Simulation summary

[r2SCAN with HSE06 band edges] ScGe on SiGe(001): barrier height ΦBn = 0.515 eV, barrier height ΦBp = 0.519 eV
[r2SCAN+rVV10] F-43m GaP(110) on Cmce BaSiN2(010): work of separation = 0.440 J/m^2, shortest distance across the interface = 3.56 angstrom, dipole-induced potential shift at the interface = 2.39 eV
[r2SCAN+rVV10] orthorhombic TcP3(100) covered by cubic NbN(100): shortest distance across the interface = 2.49 angstrom, dipole-induced potential shift at the interface = -1.53 eV
[r2SCAN+rVV10 with HSE06 band edges] I4/mmm Sr2ZnN2(001) on Fd-3m La2Sn2O7(100): valence band discontinuity ΔEv (positive if higher in Sr2ZnN2) = 2.11 eV, conduction band discontinuity ΔEc (positive if higher in Sr2ZnN2) = -0.706 eV
[r2SCAN with HSE06 band edges] Ru3Rh/a-ZrO2 (remark: a learned potential made the glass; doubtful): barrier height ΦBp = 3.43 eV
[r2SCAN+rVV10] two-layer Bi2Te2Se (remark: this method failed a lab check: work of separation): work of separation = 0.292 J/m^2
[r2SCAN+rVV10] Pmc21 AlGaN2(110) [wurtzite (10-10)] on I41/amd YVO4(110), fit 2: work of separation = 1.61 J/m^2, shortest distance across the interface = 1.80 angstrom, dipole-induced potential shift at the interface = 0.354 eV
[r2SCAN+rVV10] cubic perovskite-type KTaO3(110) covered by Pt(001): metal–substrate distance = 1.89 angstrom
[r2SCAN+rVV10 with HSE06 band edges] cubic NaCl(100) covered by rhombohedral RbSmS2(10-11) (remark: 4f levels left out): valence band discontinuity ΔEv (positive if higher in RbSmS2) = 2.36 eV, conduction band discontinuity ΔEc (positive if higher in RbSmS2) = -1.24 eV
[r2SCAN+rVV10] cubic AlSb(110) covered by orthorhombic YF3(010): work of separation = 0.473 J/m^2, shortest distance across the interface = 1.79 angstrom, dipole-induced potential shift at the interface = -1.32 eV
[r2SCAN+rVV10] lithium niobate-type LiNbO3(11−20) covered by Pt(111) (remark: this method failed a lab check: a work of adhesion's change between two substrates): work of separation = 1.23 J/m^2, interfacial work of adhesion (bounded above by 2γ of the metal) = 1.23 J/m^2, contact angle θ = 114 °
[r2SCAN+rVV10] P6/mmm VB2(10-11) on P2/c YTaO4(010) (remark: this method failed a lab check: work of separation): work of separation = 0.784 J/m^2
[r2SCAN+rVV10 with HSE06 band edges] HfO2(101) (tetragonal zirconia type) covered by TiN(001): barrier height ΦBn = 1.60 eV [observed: TiN on HfO2: Schottky barrier for electrons 2.55 eV (film, thick HfO2 on thin SiO2, zero-field extrapolation, internal photoemission)]
[r2SCAN+rVV10] cubic Si(100) covered by cubic Rb2S(111), fit 3: work of separation = 0.684 J/m^2, shortest distance across the interface = 2.30 angstrom, dipole-induced potential shift at the interface = -3.81 eV
[r2SCAN+rVV10 with HSE06 band edges] YOI on MoTe2: conduction band discontinuity ΔEc (positive if higher in YOI) = 1.24 eV
[r2SCAN+rVV10] GaS on SnS: E_bind = 14.9 meV/Å^2, d_int = 3.48 angstrom, interface dipole (ID) = -0.0528 eV
[r2SCAN+rVV10] Ca(OH)2 on SbI3: E_bind = 9.88 meV/Å^2, d_int = 2.53 angstrom, interface dipole (ID) = -0.108 eV
[HSE06 + SOC] Hg0.6875Zn0.1875Mg0.125S0.0625Te0.9375–ZnxCd1−xTe (x = 0.375) heterointerface on a (110) CdTe substrate: conduction band discontinuity ΔEc (positive if higher in Zn0.375Cd0.625Te) = 0.778 eV, valence band discontinuity ΔEv (positive if higher in Hg0.6875Zn0.1875Mg0.125S0.0625Te0.9375) = 0.202 eV, calculated bandgap of Hg0.6875Zn0.1875Mg0.125S0.0625Te0.9375 = 0.225 eV, calculated bandgap of Zn0.375Cd0.625Te = 1.21 eV
[DFT (r2SCAN)] Zr5Si3/InGaAs2(110): interfacial energy σ = -0.114 J/m^2
[r2SCAN+rVV10] cubic La2Hf2O7(110) covered by α-W(110): shortest distance across the interface = 1.88 angstrom, dipole-induced potential shift at the interface = 2.03 eV
[r2SCAN with HSE06 band edges] TiAl/ZnSe(110) (remark: this method failed a lab check: a barrier's change between two contacts on one III–V crystal; this method failed a lab check: a barrier's change between two nitrides or other such compounds on Si or Ge): barrier height ΦBn = 0.672 eV, barrier height ΦBp = 1.62 eV
[r2SCAN+rVV10 with HSE06 band edges] Os(0001) on MgO(110) (rock salt structure): barrier height ΦBn = 3.08 eV
[HSE06 + SOC] Zn0.3125Cd0.6875Se/Zn0.25Cd0.4375Mg0.3125S0.875Se0.125 on InP(001): conduction band discontinuity ΔEc (positive if higher in Zn0.25Cd0.4375Mg0.3125S0.875Se0.125) = 0.464 eV, valence band discontinuity ΔEv (positive if higher in Zn0.3125Cd0.6875Se) = 0.610 eV, calculated bandgap of Zn0.3125Cd0.6875Se = 1.56 eV, calculated bandgap of Zn0.25Cd0.4375Mg0.3125S0.875Se0.125 = 2.63 eV
[r2SCAN+rVV10] Sc2Hf3N4 [P-3m1], partner: Mg(0001), face: (0 0 1): adhesion energy per unit area on Mg(0001) calculated with r2SCAN+rVV10 = 3.09 J/m^2, wetting ratio Wad/2γ with Mg(0001) (r²SCAN+rVV10) = 2.185, excess energy per unit area of the interface with magnesium (0001) at the r²SCAN+rVV10 level = 0.37 J/m^2